First-principles data

We ran B2GP-PLYP-D3(BJ)//ωB97X-D3(BJ) on the gas-phase dissociation MoCl(NMe2) → Mo(NMe2) + Cl (remark: not checked against measurements) and found that its bond dissociation energy D_0 is 4.66 eV.
We ran HSE06+rVV10 on r²SCAN+rVV10 geometries on single Ga atom on free-standing monolayer 1H-MoS2 with a V_MoS3 vacancy complex (one Mo and three neighbouring S, cut from the upper face) (remark: the same calculation in r2SCAN+rVV10 missed its lab check) and found that its binding strength at the deepest site, measured from the isolated atom (positive if bound) is 3.35 eV, its E_TS (through-sheet penetration, free atom = 0) is -2.57 eV, its energy relative to an adatom on the pristine sheet at its deepest site is -1.85 eV and its energy of the penetration transition state referenced to the adatom on the pristine sheet is -1.06 eV.
When the gas-phase dissociative ionization e⁻ + EtCOOH → CH3CHC(O)OH + H⁺ + 2 e⁻ (parent molecule: propionic acid) is calculated with r²SCAN-D4//ωB97X-D3(BJ), the thermochemical reaction threshold ΔE(0 K) is 17.28 eV.
We ran r²SCAN on r²SCAN+rVV10 geometries on a C atom (in C2H6NSi; bonded to 2 H, N and Si) of the adsorbed product of the step O-SiH(NMe2)2* → O-SiH(NMeCH2)* + HNMe2 (earlier: SiH(NMe2)3 binds at O-H and loses NMe2 as HNMe2) on hydroxylated α-cristobalite SiO2(101) (single silanols, 4.9 OH/nm²) (θ = 0.61 nm⁻²) (remark: the product may have lower forms) and found that its C Bader charge (ground state) is -0.43 e, its Bader charge on core-ionised C, counting the hole's positive charge is -1.06 e and its adsorbate's uptake of Bader electrons in response to core ionisation (overstates the charge transfer) is 0.12.
When the gas-phase reaction Zn(C2H5)Cl → Zn(C2H5) + Cl is calculated with rev-vdW-DF2//PBE0-D3(BJ) (remark: not checked against measurements), the ΔH_298K of reaction is 433.9 kJ/mol.
We ran optB88-vdW//rev-vdW-DF2 on NH2NH adsorbed on Ru(0001) precovered with 2.5 acac per nm² (1.59 nm² cell, acac: acetylacetonate) (remark: the same calculation in rev-vdW-DF2 missed its lab check on clean surfaces; the clean surface's cell may differ in width) and found that its adsorption energy relative to that on the clean surface (positive = destabilized) is 0.29 eV.
When the reaction MoHCp2* → MoH(Cp)* + (Cp)* on Mo(111) is calculated with harmonic transition-state theory on rev-vdW-DF2 (remark: this method missed its lab check on barriers; the barrier may be too low, as DFT didn't follow the whole path; the barrier may be far too high, as the path may not begin at the reactant's lowest pose), the log10 of the rate constant of the forward reaction in s⁻¹ at 200 °C is 6.9, the log10 of the rate constant of the forward reaction in s⁻¹ at 300 °C is 7.8, the log10 of the rate constant of the forward reaction in s⁻¹ at 400 °C is 8.5 and the log10 of the reverse rate constant in s⁻¹ at 300 °C, per site at unit coverages is 1.8.
We ran r²SCAN+rVV10 on wurtzite AlN with Mg on 16.7% of the cation sites and Ti on 16.7% of the cation sites ((0001) film at -1% biaxial strain, one quasi-random Al32Mg8Ti8N48 cell) and found that its crystallographic density is 3.361 g cm⁻³, its effective IR-active phonon frequency for E ⊥ c is 639 cm-1 and its effective frequency of polar phonons polarized along c is 566 cm-1.